Simulation summary

transition-state theory on rev-vdW-DF2//r2SCAN+rVV10 run on H-covered Si(111), reaction SiCl2(g) + H* → SiHCl2* (insertion in a surface bond) at a surface Si atom, surface cell area 1.15 nm² (remark: not checked against measurements) finished: base-10 logarithm of the rate constant (s⁻¹) at 800 °C, with the adsorbed state as the initial state = 9.6, base-10 logarithm of the rate constant (s⁻¹) at 1000 °C, with the adsorbed state as the initial state = 10.0
transition-state theory on ωB97M-V//r2SCAN+rVV10 with a CCSD(T) cluster correction run on OH-covered a-SiO2 with 4.1 OH nm⁻², reaction O-H* + Si(nPr)(OMe)3 → O-Si(nPr)(OMe)2* + MeOH (first ligand exchange), surface cell area 1.45 nm² (remark: r2SCAN+rVV10 missed its lab check on barriers; one patch of a glass that a learned potential made) finished: base-10 logarithm of the rate constant (s⁻¹) at 100 °C, with the adsorbed state as the initial state = -7.6, base-10 logarithm of the rate constant (s⁻¹) at 200 °C, with the adsorbed state as the initial state = -3.3, base-10 logarithm of the rate constant (s⁻¹) at 300 °C, with the adsorbed state as the initial state = -0.5, base-10 logarithm of the rate constant (s⁻¹) at 400 °C, with the adsorbed state as the initial state = 1.4
transition-state theory on HSE06-D3(BJ)//r2SCAN+rVV10 with a CCSD(T) cluster correction run on otherwise H-passivated Si(110) surface, reaction Br* + H* → HBr(g) (recombinative desorption) at two bonded surface atoms (Si-Br and Ge-H), surface cell area 1.25 nm² (remark: r2SCAN+rVV10 missed its lab check on barriers; the products lie above the transition state) finished: log10(k/s⁻¹) at 400 °C = -4.9, log10(k/s⁻¹) at 600 °C = -0.7, log10(k/s⁻¹) at 800 °C = 2.0, log10(k/s⁻¹) at 1000 °C = 3.8